DFT results

hydroxyl-terminated alpha-Al2O3 (0001) (15.3 bridging OH per nm²) at a HCl coverage of 1.5 per nm², reaction HCl(g) → HCl(surface, split or whole), A = 1.37 nm² per surface cell | r2SCAN+rVV10 (remark: not checked against measurements) | avg. reaction energy, zero to current coverage -0.94 eV | avg. reaction energy, initial coverage 0.7 nm⁻², final coverage as stated -0.84 eV
hydroxylated m-HfO2(-111) with singly coordinated and bridging OH at 2.3 and 2.3 per nm² respectively, after HCl adsorption of 0.8 per nm², reaction HCl(g) → HCl(surface, split or whole), A = 1.31 nm² per surface cell | rev-vdW-DF2//r2SCAN+rVV10 (remark: not checked against measurements) | avg. reaction energy, zero to current coverage -1.71 eV
rearranged form of amorphous SiO2 with free OH, after adsorbing 2.8 HCl per nm², reaction HCl(g) → HCl(surface, split or whole), 1.45 nm² cell | RPBE//r2SCAN+rVV10 (remark: not checked against measurements; a rebuilt layer, which a real surface needn't reach; its edge-sharing tetrahedra may be unusually reactive; one patch of a glass that a learned potential made) | avg. reaction energy, zero to current coverage -0.67 eV | avg. reaction energy, initial coverage 1.4 nm⁻², final coverage as stated -0.47 eV
initially bare amorphous InGaZnO4, after adsorbing 15.5 H per nm², reaction 1/2 H2(g) → H(surface), 1.16 nm² cell | RPBE//r2SCAN+rVV10 (remark: not checked against measurements; a rebuilt layer, which a real surface needn't reach; electrons probably enter the slab's conduction band, so it's sensitive to the cell and method; one patch of a glass that a learned potential made) | avg. reaction energy, zero to current coverage -0.21 eV | avg. reaction energy, initial coverage 12.0 nm⁻², final coverage as stated 0.08 eV